First-principles data

When a surface Co atom (bonded to 7 Si, and to 2 C of the adsorbate; 0.4 Å below the adsorbate-free surface's top heavy atom; one of 3 alike) beside intact adsorbed benzene on pristine CoSi2(111) terminated by a complete Si–Co–Si triple layer (at a coverage of 0.91/nm²) is calculated with r2SCAN on r2SCAN+rVV10 geometries, the Bader charge of Co (ground state) is -0.65 e and the Bader charge of Co (with the core hole, counting its charge) is -0.42 e.
We ran r2SCAN on r2SCAN+rVV10 geometries on a surface Co atom (bonded to 9 Co, and to Cl of the adsorbate; 0.1 Å above the adsorbate-free surface's top heavy atom; one of 3 alike) beside reacted SiMe3Cl (split into C2H6Si (on Co), CH3 (on Co) and Cl (on Co)) on bare Co(0001) (coverage 1.19 per nm²) (remark: other products may be lower) and found that its Bader charge of Co (ground state) is 0.12 e, its Bader charge of Co (with the core hole, counting its charge) is 0.00 e, its local spin moment of Co (ground state) is 1.85 μB, its local spin moment of Co (with the core hole) is 0.53 μB and its range of the initial-state Co 2p3/2 shifts over the like atoms (highest less lowest) is 0.05 eV.